Computed values

Fe2Pt2PdNi in Cm (+2.4% uniaxial strain along [100]) was studied in GGA-PBE, where its density of states N(E) averaged over approximately EF ± 0.2 eV equals 0.841 states/eV per atom, its spin polarization ratio near the Fermi energy equals -53.26 % and its maximum site-projected spin moment equals 2.966 μ_B. Li4CuMnO4 in P2/m, no. 10 was studied in revPBE, where its density of states N(E) averaged over approximately EF ± 0.2 eV equals 0.460 states/eV per atom, its spin polarization ratio near the Fermi energy equals -31.35 % and its maximum site-projected spin moment equals 3.080 μ_B. VCrH in Cm, no. 8 ((001) biaxial strain, ε∥ = +4.5%, ε⊥ = 0) was studied in WC, where its density of states N(E) averaged over approximately EF ± 0.2 eV equals 0.666 states/eV per atom and its mean Fermi speed equals 2.692 10⁵ m/s. copper indium oxide (CuInO2) in P3m1, no. 156 was studied in GGA-PBE, where its density of states N(E) averaged over approximately EF ± 0.2 eV equals 0.449 states/eV per atom and its mean Fermi speed equals 1.882 10⁵ m/s.